r²SCAN+rVV10 gives the reaction Si-N + H2S → Si-SH + H-N of one molecule with one Si-N bond in a-SiN:H with 20 at.% H (Si₄₄N₆₂H₂₆ model) (averaged over 3 representative bonds) (remark: barely checked against measurements; the glass is a bond-switching model; probably about 0.2 eV too low, to judge by coupled cluster on molecules; many such bonds gave no path; at some sites the attacked bond doesn't fully break; at some sites a higher saddle may lie on the way) an activation energy Ea from the lowest-energy pre-reaction state at the bond of 2.09 eV.
r²SCAN on r²SCAN+rVV10 geometries predicts that a Cl atom (bonded to Al of the surface) of reacted AlCl3 (split into AlCl2 (on Al and F) and Cl (on Al)) on F-covered AlN(0001) (3 F per 4 topmost Al) (at a coverage of 1.00/nm²) (remark: the slab has an unscreened polarization field; other products may be lower) has a Q_Bader of Cl (ground state) of -0.78 e, a Cl Bader charge (core-hole state, incl. hole charge) of 0.01 e and an increase in the adsorbate's Bader electron population with the core hole (an overestimate of the charge transfer) of 0.17.
RPBE on rescaled rev-vdW-DF2 geometries gives interstitial B in the Ru(0001) subsurface (1.7 B/nm², most stable site at a depth of 2.15–4.3 Å) (remark: the same calculation in rev-vdW-DF2 missed its lab check on pure metals) an energy change on absorbing one boron atom from BH₃ gas, leaving 3/2 H₂ in the gas phase (negative if energy is released) of 0.25 eV and a relative energy vs. surface B of 1.10 eV.
RPBE//r²SCAN+rVV10 predicts that the etch reaction CuCl2(s) + 2 NH3(g) → CuCl2(NH3)2(g) of CuCl₂ (bulk) (C2/m) (remark: only r2SCAN+rVV10 has a lab check's verdict) has an energy change of the overall reaction per etched atom of -0.96 eV.
ωB97M-V/SMD//B3LYP-D4 predicts that the aqueous reaction HF + SiCl3(OH) → HCl + SiFCl2(OH) (undissociated molecules at 1 mol/L in pure water, no explicit solvent) (remark: checked against only a few measurements; the continuum hydrates HF too weakly) has a free energy of reaction ΔGr (T = 25 °C) of -43.6 kJ/mol and a ΔE_elec of reaction of -39.4 kJ/mol.
RPBE gives Co on the Al site at the Σ3 (112)[11̄0] symmetric tilt grain boundary of CsCl-type NiAl (boundary loaded with 1.24 solute atoms per nm²) (remark: not checked against measurements) an E_seg at the most stable site vs. the same site type in bulk NiAl (negative if bound) of -0.37 eV.
rev-vdW-DF2 predicts that the reaction NiCp2* → Ni(cyclo[CCHCHCHCH])(Cp)* + H* on Ni(111) has a C–H distance in the transition state, breaking bond of 1.69 Å, a ν_imag of the transition state (magnitude, slab frozen) of 864 cm^-1, a Bader charge on the adsorbate in the transition state (net) of -0.30 e and a zero-point energy correction to the forward activation energy of -0.18 eV.
r²SCAN-D4/SMD//B3LYP-D4 gives the oxidative attack of H₂O₂ on the Si–Si bond of Si(SiH₃)(OH)₂–SiH₃ (a cluster representing silicon) in water (3 extra explicit H2O, [etchant] = 1 M, multistep oxidation pathway) (remark: this method missed its lab check; the change with temperature is unreliable) a log10 of the reaction rate per bond in 1/s from the Eyring equation at 80 °C with 1 M etchant of 1.8.
r²SCAN-D4/SMD//B3LYP-D4 with no outer waters predicts that the aqueous conversion of [NbF4(OH)(H2O)] (distorted octahedral, singlet) to [NbF4(OH)(H2O)2] (pentagonal bipyramidal, singlet) (balanced with H2O(l)) (remark: not checked against measurements) has a ΔG°(25 °C) of 17.6 kJ/mol.
DFT-PBEsol predicts that polar orthorhombic Hf₀.₅Zr₀.₅O₂ (No. 29) with 6.25% of the anions replaced by N and 3.12% of the O sites vacant to balance charge (fully relaxed, one Hf₁₆Zr₁₆O₅₈N₄ special quasirandom structure (SQS), single-domain, x_1 along the long axis and x_3 along P, with P referenced to fluorite) (remark: not checked against measurements) has a piezoelectric strain constant d31 of 0.6 pm/V, a piezoelectric strain constant d32 of -2.6 pm/V, a piezoelectric strain constant d15 of -0.4 pm/V and a piezoelectric strain constant d24 of 13.9 pm/V.
r²SCAN+rVV10 gives the reaction MoCl5 → MoCl4* + Cl* at a full inhibitor layer of aniline (bound by aniline + OH* → C6H6N* + H2O; 3.6 per nm²) on wz-CoO(0001) with 5.7 bridging OH nm⁻², as a model of the native oxide on cobalt (1.40 nm² periodic slab model) (remark: not checked against measurements; other bonds change too) a ΔE, separated reactants → adsorbed products of -2.87 eV.
r²SCAN molecular dynamics gives the recoil ejection of AlF from the surface of fluorinated α-Al2O3(0001), with 5.1 terminal F and 5.1 bridging F per nm² (kick along the outward normal to the group AlF as a whole, which has 2 Al-O and 1 Al-F bonds to the surface and whose Al lies 1.61 Å below the highest atom, 1.37 nm² cell at 0 K, one trajectory after a recoil of 14.15 eV) an Ek of AlF normal to the surface (t = 7.04 fs) of 12.29 eV, an Ek of AlF normal to the surface (t = 14.48 fs) of 8.79 eV, an Ek of AlF normal to the surface (t = 23.37 fs) of 5.36 eV, an Ek of AlF normal to the surface (t = 37.62 fs) of 3.04 eV, an Ek of AlF normal to the surface (t = 50.63 fs) of 2.47 eV and an Ek of AlF normal to the surface (t = 66.79 fs) of 2.08 eV.
RPBE gives the Zr vacancy on Si/Zr-terminated CrB-type ZrSi(111) (ideal cut, lowest-energy termination) (remark: the same calculation in r2SCAN missed its lab check on pure metals' adatoms; the path runs obliquely to this direction) a migration barrier along [11̄0] of 2.51 eV, a sum of formation and migration energies for diffusion along [11̄0], stoichiometric composition at 300 °C of 3.64 eV, a hopping barrier across [11̄0] of 2.51 eV and a Q⊥ (E_f + Em) for diffusion perpendicular to [11̄0], stoichiometric crystal at 300 °C of 3.64 eV.
DFT-r2SCAN gives wurtzite GaN with Mg on 4.17% of the cation sites and Hf on 4.17% of the cation sites (stress-free, one quasi-random Ga44Mg2Hf2N48 cell, single domain) (remark: not checked against measurements) a piezoelectric constant e33 of 0.87 C/m², a piezoelectric constant e31 of -0.42 C/m², a piezoelectric constant e15 of -0.28 C/m² and an e31,f of -0.67 C/m².
DD-r²SCAN gives Sn incorporated on the La sublattice in hexagonal lanthanum oxide (P3̄m1) (lowest-energy structure taken separately for each charge) (remark: not checked against measurements) a lowest principal value of the force dipole tensor at defect charge q = -1, Fermi level at the top of the valence band (positive when it dilates the crystal) of 0.5 eV, a P2 (principal elastic dipole components ordered P1 ≤ P2 ≤ P3, positive = expansive), q = -1, EF = E_VBM of 2.2 eV and a P1 in the -1 charge state for EF = Ev (elastic dipole principal values ordered P1 ≥ P2 ≥ P3, positive for dilatation of the crystal) of 2.2 eV.
r²SCAN + T-matrix and Boltzmann transport gives W on Si's site in 4H-SiC (P63mc) (4H polytype, quasi-cubic (k) Si site, neutral, 2 unpaired electrons, 1e20 defects/cm³) (remark: this method missed its lab check; leaves out scattering by the defect's spin or reorientation) an average rate of phonon scattering by defects at 2 THz of 7.5 ns⁻¹, an average rate of phonon scattering by defects at 3 THz of 330 ns⁻¹, an average rate of phonon scattering by defects at 4 THz of 430 ns⁻¹, an average rate of phonon scattering by defects at 6 THz of 65 ns⁻¹, an average rate of phonon scattering by defects at 8 THz of 68 ns⁻¹ and an average rate of phonon scattering by defects at 12 THz of 78 ns⁻¹.